Dy2Ni3B6 (space group Cmmm), compare: mixture by PBEsol (remark: 4f levels left out) → band gap calculated with the PBEsol functional 0.00 eV
hexagonal C₁₄H₃F₄ (space group P-6), compare: mixture by PBEsol → band gap calculated with the PBEsol functional 0.00 eV
orthorhombic LiMgGa₁₀O₁₆ (space group C222₁), compare: mixture by PBEsol → band gap calculated with the PBEsol functional 0.00 eV
tetragonal In₅Pb₂Te₂ (space group P4/nmm), compare: mixture by PBEsol → band gap calculated with the PBEsol functional 0.00 eV
cubic HgGa₂O₄ (space group Fd-3m), compare: mixture by PBEsol → band gap calculated with the PBEsol functional 0.65 eV